- Cd₄CoI₁₀ (No. 82): r²SCAN+U volume 63.4 Å³ per atom
- Ba₂PdH₄ (No. 156): r²SCANh volume 17.4 Å³ per atom